Simulation summary

Task: estimate the ωB97M-V//ωB97X-D3(BJ) result for the electron-induced heterolytic cleavage VOBr3 → VOBr2⁺ + Br⁻ in the gas phase (remark: not checked against measurements).
Answer: thermochemical threshold at 0 K 8.93 eV

Q: What does B2GP-PLYP-D3(BJ)//ωB97X-D3(BJ) give for the gas-phase DI channel e⁻ + SnH2Cl2 → 2e⁻ + SnH2Cl⁺ + Cl (remark: not checked against measurements)?
A: The thermochemical threshold at 0 K is 11.67 eV.

Task: estimate the B2GP-PLYP-D3(BJ)//ωB97X-D3(BJ) result for the electron-induced heterolytic cleavage AsF2Cl → AsFCl⁺ + F⁻ in the gas phase (remark: not checked against measurements).
Answer: thermochemical threshold at 0 K 10.14 eV

Q: What does ωB97M-V//ωB97X-D3(BJ) give for the loss of Cl⁻ from SnCl2Br on gas-phase electron attachment to leave neutral SnClBr (remark: not checked against measurements)?
A: The thermochemical threshold at 0 K is -1.68 eV.